Calculations on F on O's site in amorphous InGaZnO4 (cooled at 270 K/ps) (charge +1, as a fluoride ion, with F bonded to Ga at 1.91 Å, In at 2.30 Å, In at 2.51 Å) with r²SCAN (remark: a learned potential made the glass) yield a highest harmonic wavenumber of the defect's atoms, with the host held of 425 cm-1 and a Bader charge of that F of -0.80 e.
Calculations on Ti2CN (space group I41/amd) (an ordered alloy) with optB86b-vdW on r2SCAN geometries yield an energy of formation (against diamond) of -1.5 eV/atom.
With r²SCAN, we obtain for interstitial Al in wurtzite GaN (space group P63mc) (in the lowest form on its migration path) (remark: a rival form or path lies close; not checked against measurements) a relaxation volume (charge +1, Fermi level at the valence band top) of 17.9 Å³ and a relaxation volume (charge +1, Fermi level at the conduction band bottom) of 23.7 Å³.
With r2SCAN+rVV10, we obtain for MoO2Cl2 adsorbed on a full inhibitor layer of butanoic acid (bound by nPrCOOH + NH2* → C4H7O2* + NH3; 4.3 per nm²), less one molecule per cell, on amorphous Si3N4 with 4.3 NH2 and 4.3 NH per nm² (1.16 nm² cell) (remark: one patch of a glass that a learned potential made; the slab has a lower form) a shortest distance from the molecule's Mo to an inhibitor's O of 2.32 Å, a height of the precursor's Mo above the undisturbed layer's top heavy atom of -0.9 Å and a net Bader charge of the adsorbed molecule of -0.08 e.
Calculations on one HF molecule in amorphous SiOCN containing 11 atomic percent hydrogen (modeled as Si40O40N18C10H14) (diffusion bottleneck in a single cell, its center 2.74 Å from the closest atom of the guest-free glass, closest contact d(H–O) = 2.33 Å) with r2SCAN on r2SCAN+rVV10 geometries (remark: not checked against measurements; the glass is a bond-switching model; for the intact gas, which may also react with the glass) yield a barrier to permeation (highest point of the easiest path through the glass, relative to the free gas) of -0.19 eV and a barrier to diffusion (highest point of the easiest path through the glass, relative to the lowest site) of 0.33 eV.
With ωB97M-V//ωB97X-D3(BJ), we obtain for gaseous Sn(SH) (name: (sulfanyl)tin) a Sn 5p share of the extra electron's orbital in the relaxed anion of 90 %, a S 3p share of the extra electron's orbital in the relaxed anion of 8 % and a root-mean-square radius of the extra electron's orbital in the relaxed anion of 2.2 Å.
With rev-vdW-DF2 on r2SCAN+rVV10 geometries, we obtain for Ir single atom on a free-standing 1H-MoSe2 monolayer with a single O-for-Se substitution in the top Se layer (remark: not checked against measurements) a barrier to pass through the sheet from its deepest site of 1.58 eV.
Calculations on the reaction O-H* + MoCl5 → O-MoCl4* + HCl on a-Al2O3 (7.2 OH/nm²) (cell footprint 1.11 nm²) with r2SCAN+rVV10 (remark: not checked against measurements; one patch of a glass that a learned potential made; other bonds change too; the slab has a lower form) yield a reaction energy (from the separated reactants to the adsorbed products) of -2.12 eV, a reaction energy (from the separated reactants to the separated products) of -1.59 eV and a desorption energy of the gaseous product of 0.53 eV.
With r²SCAN, we obtain for a Ga atom (bonded to 4 O; 2.45 Å from the defect) at interstitial H (charge -1; as a hydroxyl; nearest metals Zn at 2.3 Å, Zn at 2.4 Å, Ga at 2.4 Å, Zn at 2.7 Å and Zn at 2.9 Å) in amorphous indium gallium zinc oxide with an atomic ratio of In:Ga:Zn = 1:3:6 (remark: such values missed their lab check; a learned potential made the glass; metals trap two of the electrons, and in HSE06 such forms are almost never as stable as charge +1; the sign means little, as η is near 1) a quadrupole coupling C_Q of ⁷¹Ga of -12.7 MHz and a field-gradient asymmetry η of 0.93.
Calculations on tetrakis(dimethylamido)hafnium adsorbed on a full inhibitor layer of hexanethiol (bound by HexSH → C6H13S* + ½ H2; 5.7 per nm²) on clean Ru(0001) (cell footprint 1.57 nm²) with rev-vdW-DF2//r2SCAN+rVV10 (remark: not checked against measurements) yield a molecular adsorption energy (negative if bound) of -0.41 eV.
With RPBE//r2SCAN+rVV10, we obtain for the reaction Pb (adatom) + Si (top layer) → Pb (top layer) + Si (adatom) (an adatom's exchange into the top layer) on biaxially strained (+3.0%) clean Si(001)-(2×1) (cell cross-section 2.51 nm² parallel to the surface) (remark: not checked against measurements) a reaction energy of 0.47 eV.
Calculations on the aqueous equilibrium C2H9N2⁺ ⇌ C2H8N2 + H⁺ (ligand, in any protonation state: ethylenediamine) with ωB97M-V/SMD//B3LYP-D4 with 12 explicit outer waters (remark: the method's mean absolute error on like measurements is 1.1 log units; a structure keeps a stray imaginary mode) yield a pKa at 25 °C of 10.3 and a standard Gibbs energy of reaction at 25 °C of 58.6 kJ/mol.
With ωB97M-V/SMD//B3LYP-D4, we obtain for SiO2 etching by aqueous OH⁻ plus N(CH3)4⁺ (cluster Si(OSiH3)(OH)2-OSiH3, Si-O bond broken) (3 additional explicit water molecules, 1 M preassociated etchant, associative pathway) (remark: this method missed its lab check) a gas-phase electronic part of the Gibbs energy barrier at 25 °C of 61.0 kJ/mol, a continuum solvation part of the Gibbs energy barrier at 25 °C of -18.0 kJ/mol, a zero-point part of the Gibbs energy barrier at 25 °C of 4.2 kJ/mol, a thermal enthalpy part of the Gibbs energy barrier at 25 °C of -7.5 kJ/mol and an entropic (-TΔS) part of the Gibbs energy barrier at 25 °C of 17.8 kJ/mol.
With optB88-vdW//rev-vdW-DF2, we obtain for the dissociation of adsorbed SiH2CH3 into adsorbed SiHCH3 and H on Cu(111) (remark: the same calculation in rev-vdW-DF2 missed its lab check) an activation barrier from the adsorbed reactant of 0.37 eV.
With transition-state theory on ωB97M(2)//PBE0-D3(BJ), we obtain for the gas-phase reaction CoCp2 + HF → CoCpF + CpH (remark: not checked against measurements; the saddle lies below the separated products; far from the other functionals; a ground state's spin is unsure; the products need a change of spin; the barrier from the reactants' complex may be much higher) a log10 of the rate per molecule in s⁻¹ under 100 Pa of the co-reactant (200 °C) of -12.6, a log10 of the rate per molecule in s⁻¹ under 100 Pa of the co-reactant (300 °C) of -9.8 and a log10 of the rate per molecule in s⁻¹ under 100 Pa of the co-reactant (400 °C) of -7.8.
Calculations on an O atom (bonded to 1 In, 1 Ga and 1 Zn; 2.72 Å from the defect) at an O vacancy (charge +2; the missing O was bonded to 3 In and 1 Zn; nearest metals In at 2.1 Å, In at 2.4 Å, Zn at 2.5 Å, In at 2.8 Å and Zn at 3.1 Å) in amorphous In-Ga-Zn oxide (In:Ga:Zn = 2:1:1) with HSE06 on r2SCAN geometries (remark: such values missed their lab check; a learned potential made the glass; includes a lasting rearrangement of the glass) yield a quadrupole coupling C_Q of ¹⁷O of 5.22 MHz.
Calculations on the reaction Zn* + F* + SiI4(g) → ZnI* + SiFI3(g) at a top Zn atom (originally bonded to 5 F) on ZnF2(110) (1.65 nm² cell) with ωB97M-V//r2SCAN+rVV10 (remark: not checked against measurements) yield a reaction energy of the ligand's uptake of -1.07 eV.
Calculations on a surface O atom (bonded to Si, and to Hf of the adsorbate; 0.4 Å below the adsorbate-free surface's top heavy atom) beside the adsorbed product of the step O-Hf(NEt2)3* → O-Hf(NEt2)(NEtCHMe)* + HNEt2 (earlier: Hf(NEt2)4 binds at O-H and loses NEt2 as HNEt2) on (101) face of alpha-cristobalite SiO2 carrying 4.9 hydroxyls per square nanometre as single silanols (areal coverage of 0.61 per square nanometer) with HSE06 ΔSCF on r2SCAN+rVV10 geometries (remark: its lab check passed, but had no case like this; the product may have lower forms) yield a core-level O 1s binding energy (from the vacuum level of the adsorbate-free surface, calibrated to one measured line) of 536.20 eV and a core-level O 1s binding-energy shift (relative to the substrate's own line) of -1.75 eV.
With r2SCAN+rVV10, we obtain for a freestanding anatase-phase (I41/amd) TiO2 nanosheet with (112) faces and 6 cation layers (29 Å² surface cell, each side modified by 1 × (−3 O, +2 N)) (remark: not checked against measurements) a change from the bulk in the spacing between cation layers 1 and 2 (counted from the surface, mean of both faces) of -27.0 %, a change from the bulk in the spacing between cation layers 2 and 3 (counted from the surface, mean of both faces) of 1.3 % and a change from the bulk in the spacing between cation layers 3 and 4 (counted from the surface, mean of both faces) of -0.9 %.
With a collision-limit estimate on r2SCAN-D4//PBE0-D3(BJ), we obtain for the gas-phase reaction HfBr2 → HfBr + Br (remark: not checked against measurements; spin-orbit coupling is treated only roughly; the program warned about an electronic state) a log10 of an upper bound on the high-pressure rate constant in s⁻¹ (200 °C) of -35.3, a log10 of an upper bound on the high-pressure rate constant in s⁻¹ (300 °C) of -26.3 and a log10 of an upper bound on the high-pressure rate constant in s⁻¹ (400 °C) of -20.0.
With r2SCAN ΔSCF on r2SCAN+rVV10 geometries, we obtain for an O atom (in CO2; bonded to C) of reacted CO2 (inserted into a surface Si-Si bond) on dimerized Si(100) (2×1) with a monolayer of H, one on each dimer atom (areal coverage of 0.85 per square nanometer) (remark: not checked against measurements; other products may be lower) an initial-state part of the O 1s shift (relative to O bonded to C in gaseous CO2) of -2.33 eV.
With HSE06 on r2SCAN geometries, we obtain for an O atom (bonded to 1 In and 3 Zn at 1.96 to 2.18 Å) in amorphous indium gallium zinc oxide with an atomic ratio of In:Ga:Zn = 5:1:6 (no defects, quench #4) (remark: such values missed their lab check; a learned potential made the glass) a quadrupole coupling C_Q of ¹⁷O of -1.79 MHz.
With B2GP-PLYP-D3(BJ)//ωB97X-D3(BJ), we obtain for gaseous Ru(OAc)⁻ (quintet, anion of: (acetato)ruthenium) (remark: the triplet is spin-contaminated, so the true gap may differ much) an electronic energy of the triplet relative to the quintet of 0.39 eV.
Calculations on a surface Si atom (bonded to 2 Si and 4 Ti, and to B of the adsorbate; 0.1 Å above the adsorbate-free surface's top heavy atom) beside reacted B2H6 (rearranged) on bare (001) surface of C54-TiSi2 (areal coverage of 0.64 per square nanometer) with r2SCAN on r2SCAN+rVV10 geometries (remark: the thin slab distorts; the surface is metastable, as it has a lower form; other products may be lower) yield a Bader charge of Si (ground state) of -0.02 e and a Bader charge of Si (with the core hole, counting its charge) of -0.99 e.